| Formula | Symmetry | Case | Functional | Remark | Result |
|---|---|---|---|---|---|
| monoclinic HfO2 | P21/c | In on Hf's site next to interstitial H, charge -1, spin 1/2, about C1 symmetry, nucleus: Hf with 7 O at 2.04 to 2.24 Å, 3.54 Å from the atom with the most spin | DFT-HSE06 | hardly checked against measurements for such a metal; this charge is never the stable one; the orbital term is left out, and may be large; the isotropic part lacks core polarization | isotropic ¹⁷⁷Hf hyperfine coupling a 12.9 MHz; axial ¹⁷⁷Hf hyperfine coupling b (A∥ = a + 2b) -0.38 MHz |
| uncovered (0001) face of cobalt | - | F atom (bonded to Hf, and to Co of the surface; one of 2 alike) of intact adsorbed HfF4, coverage 1.19 × 10¹⁴ cm⁻² | RPBE ΔSCF on r2SCAN+rVV10 geometries | its lab check passed, but had no case like this | core-level F 1s binding energy (from the Fermi level, calibrated to one measured line) 684.08 eV |
| amorphous phase of In-Ga-Zn-O with 1:1:4 cation stoichiometry | - | In atom (bonded to 4 O; to 5 O without the defect; 2.14 Å from the defect) at an O vacancy (charge 0; the missing O was bonded to 1 In, 1 Ga and 2 Zn; nearest metals Ga at 1.6 Å, Zn at 1.7 Å, In at 2.1 Å, Zn at 2.6 Å and Ga at 3.3 Å) | DFT-r2SCAN | such values missed their lab check, which had only other elements; a learned potential made the glass | quadrupole coupling C_Q of ¹¹⁵In 226 MHz; field-gradient asymmetry η 0.60 |
| La,Nb co-doped antipolar orthorhombic Pbca ZrO2 with 6.25% La and 6.25% Nb on the cation sites | - | in-plane lattice fixed to the polar phase's (001) plane at 0% biaxial strain, most stable orientation of this phase, one Zr28La2Nb2O64 special quasirandom structure | DFT-r2SCAN | not checked against measurements | energy relative to the polar Pca21 film -5.8 meV per formula unit |
| Si0.5Ge0.5(100)-(2×1), with one Cl on each dimer atom | - | one impact of a neutral 15 eV Ar atom, incident along the normal, aimed at a point 0.1 Å from the highest Si atom, on a line that passes 0.64 Å from Cl 1.9 Å above the top and 0.10 Å from Si at the top, slab at 0 K | DFT-r2SCAN | not checked against measurements; a longer run might end differently; one trajectory, not a mean | lasting energy change (of the relaxed slab and whatever left it, at rest, over the untouched slab and the free projectile) 3.29 eV |
| clean Ag(111) single-crystal surface | - | ordered monolayer of the alkyne C14H26 (R-C≡CH → RCC* + ½ H2, R = dodecyl), grafting density 3.97 molecules/nm², 2 per simulation cell | BEEF-vdW on rev-vdW-DF2 geometries | not checked against measurements | reaction energy per molecule (from the uncoated surface and the gas, negative if favourable) -0.37 eV; work function of the uncoated surface 4.67 eV |
| one Al adatom at the triangular-microfaceted B step of the Re(0001) surface | - | - | transition-state theory on r2SCAN+rVV10 | this method missed its lab check on barriers | rate per path of hopping on the terrace (25 °C) 1.6e+08 s⁻¹; rate per path of hopping on the terrace (100 °C) 1.2e+09 s⁻¹; rate per path of hopping on the terrace (250 °C) 1.2e+10 s⁻¹; rate per path of hopping on the terrace (400 °C) 4.4e+10 s⁻¹ |
| amorphous-phase CaMgSi2O6 | - | reaction Ca-O + H2 → Ca-H + H-O of one molecule with one Ca-O bond, at one 2.47 Å bond picked as typical, with the attacked Ca bonded to 5 O, and the leaving O to 1 Si, 2 Mg and 1 Ca at angles of 92°, 97° and 117° to the bond, at the transition state | r2SCAN+rVV10 | a learned potential made the glass; other bonds change too | distance from the attacked Ca to the leaving O 3.77 Å; distance from the attacked Ca to the molecule's attacking H 2.06 Å; distance from the molecule's attacking H to the transferred H 2.81 Å; distance from the leaving O to the transferred H 0.98 Å |